Computed values

ZnZr3N [Cmcm, #63], neutral point defect V_{Zn}, zinc-rich environment
functional: r²SCAN
E_f: 2.06 eV

Mo0.75Cr0.25Te2 [P63/mmc], random alloy
functional: r2SCAN+rVV10
mixing energy: 35.3 meV per atom
interaction parameter Ω: 0.564 eV per shared site
density: 7.29 g/cm3
volume in excess of the Vegard's law prediction: 0.2 %

Mo0.375W0.625O3 [P21/c, #14], random alloy
functional: r²SCAN
cell volume per atom: 13.4 A^3/atom

PbCl2-type BaBrCl [Pnma, #62], (001)-oriented surface, outermost layer Cl, subsurface Ba
functional: r2SCAN+rVV10
specific surface energy: 0.30 J/m^2

SrMgAu2Ga [I-4m2], (001) surface, ending in half a plane of Au over Sr
functional: r²SCAN
WF: 3.44 eV

Sr3V0.5P1.5O8 [R-3m], random alloy
functional: HSE06
calculated band gap: 5.47 eV

In2SeS2 [I41md, #109], neutral point defect V_{S}, sulfur-rich environment
functional: r2SCAN+rVV10
E_f: 1.96 eV

high-temperature WLa2O6, (110)-oriented surface, outermost layer O, subsurface 2 O, a half-occupied layer of W, La2O, 2 O, O and LaO2
functional: r²SCAN
energy of occupied surface states above the valence band maximum: 0.42 eV
direction-averaged surface stress (tensile positive): 0.6 N/m